Calculated properties

* gas-phase reaction GeF4(py) → GeF4 + pyridine, py: pyridine: a collision-limit estimate on r2SCAN-D4//PBE0-D3(BJ) (remark: not checked against measurements) log10 of an upper bound on the high-pressure rate constant in s⁻¹ (200 °C) 8.4, log10 of an upper bound on the high-pressure rate constant in s⁻¹ (300 °C) 10.0, log10 of an upper bound on the high-pressure rate constant in s⁻¹ (400 °C) 11.1
* gas-phase reaction CH3C(CH3)O → CH3C(CH2)O + H: a collision-limit estimate on ωB97M(2)//PBE0-D3(BJ) with Lindemann falloff (remark: not checked against measurements) log10 of an upper bound on the rate constant in s⁻¹ (300 °C, in 100 Pa of N2) -20.1
* amorphous In-Ga-O with In:Ga = 1:5, O atom (neighbours Ga at 1.89 Å (which has 4 O), Ga at 1.89 Å (4 O), Ga at 1.91 Å (5 O)), defect-free, quenched sample 1: HSE06 ΔSCF on r2SCAN geometries (remark: not checked against measurements; a learned potential made the glass) core-level O 1s binding-energy shift (relative to its element's mean in the defect-free film) 0.22 eV
* Ti-substituted Pca2₁ HfO$_{2}$, 6.25% of cation sites, clamped to the polar phase's (111) plane at +2% biaxial strain, in its own lowest orientation, one quasi-random Hf30Ti2O64 cell: HSE06 on r2SCAN+rVV10 geometries (remark: not checked against measurements) calculated band gap (counting any defect levels) 4.66 eV
* gas-phase reaction AlH3 + H2O → AlH2(OH) + H2: PBE0-D3(BJ) magnitude of the transition state's imaginary frequency 1252 cm-1, O-H distance in the transition state (breaking bond) 1.229 Å, Al-H distance in the transition state (breaking bond) 1.771 Å, H-H distance in the transition state (forming bond) 1.064 Å, Al-O distance in the transition state (forming bond) 1.872 Å
* wurtzite AlN with Ca on 8.33% of the cation sites and Si on 8.33% of the cation sites, (0001) film at -1% biaxial strain, one quasi-random Al40Ca4Si4N48 cell: r2SCAN+rVV10 (remark: this method missed its lab check) optical permittivity perpendicular to c 4.33, optical permittivity along c 4.53
* diamond-cubic Ge in Fd-3m, Sb on Ge's site next to a vacancy of Ge, net spin 1 μB at charge 0 and 2 μB at charge -1: DD-r2SCAN (remark: the spin is unsure; depends on the cell's size) mass-weighted displacement ΔQ between the charge states (0/-1) 2.75 amu^½ Å, largest displacement of an atom between the charge states (0/-1) 0.17 Å
* gaseous AlMe2(NiPr2), name: (diisopropylamido)dimethylaluminium: ωB97M-V//ωB97X-D3(BJ) vertical ionization energy 7.83 eV
* gas-phase dissociation InMe3(NH3)⁺ → InMe2(NH3) + CH3⁺: ωB97M-V//ωB97X-D3(BJ) (remark: not checked against measurements) dissociation energy at 0 K 5.11 eV
* monoclinic Ca$_{5}$Pd$_{2}$ in C2/c, monoclinic, r2SCAN structure, axes b < c < a: LAK mean Fermi velocity 4.32 ×10⁵ m/s
* the aqueous cleavage of the Si-N bond of Si(OH)3-NH2 (a cluster model of silicon nitride) by water (helped by H2PO4⁻), 3 further explicit waters, etchant at 1 mol/L, an alternative to the lowest path found, associative path: r2SCAN-D4/SMD//B3LYP-D4 (remark: this method missed its lab check; ωB97M-V's Si-N barriers are far below those from measured etch rates) Gibbs energy barrier at 25 °C (largest rise from the reactants or any minimum reached first) 52.5 kJ/mol
* α-cristobalite SiO2(101) with 4.9 F per nm², N atom (bonded to 2 C, and to Si of the surface) of intact adsorbed pyridine, coverage 0.61 per nm²: r2SCAN ΔSCF on r2SCAN+rVV10 geometries (remark: its lab check passed, but had no case like this) core-level N 1s binding energy (from the vacuum level of the adsorbate-free surface, calibrated to one measured line) 406.33 eV